DFT-HSE06 predicts that neutral Sr on the Zr site (SrZr) in Sr2ZrAlO6 (space group No. 225) (40-atom supercell, elemental reference states) (remark: doubtful: it includes the strain energy of another functional's geometry) has an E_form of 10.88 eV.
DFT-r2SCAN predicts that Ag2ZnGeSe4 (space group Fmm2) has a cell volume per atom of 24.8 Å3/atom.
HISS predicts that La6RhSb2 (space group No. 157) has a density of electronic states g(E) within roughly 0.4 eV on either side of the Fermi level of 0.988 states/eV per atom.
MS1 predicts that BaLaNi2As2 (space group No. 164) has a density of electronic states g(E) within roughly 0.2 eV on either side of the Fermi level of 0.391 states/eV per atom.
DFT-r2SCAN predicts that the MnCo5Zn2(100) surface (space group No. 139) (10.0 Å thick) has a surface energy σ of 2.01 J/m².
HSEsol gives the Li2MgTiO4(100) surface (space group No. 119) (10.1 Å thick) a conduction band minimum below the vacuum level of 3.16 eV.
DFT-HSE06 gives a Rb atom occupying a Fr lattice site (RbFr) in FrNa2Cu3P2 (space group No. 166) (1-in-4 replacement) (remark: doubtful: it includes the strain energy of another functional's geometry) a substitution energy E_sub of -0.09 eV.
TM gives neutral Sr on the Sb site (SrSb) (3-fold site) in Sr3Pd4Sb4 (space group No. 47) (33 atoms/cell) a density of electronic states g(E) within roughly 0.4 eV on either side of the Fermi level of 0.341 states/eV per atom.
DFT-PBEsol gives PtAgO2 (space group No. 12) a cell volume per atom of 13.0 Å3/atom.
MACE-MPA-0 (machine-learned potential) gives V9Cu (space group No. 65) a bulk modulus of 173 GPa.
DFT-HSE06 predicts that the (100) surface of Na5InO4 (space group Pmmn) (11.0 Å film) has a surface energy σ of 0.85 J/m².
DFT (LDA) gives the Y2OS2(001) surface (space group No. 14) (13.4 Å thick) (remark: doubtful: it includes the strain energy of another functional's geometry) a surface energy σ of 1.06 J/m².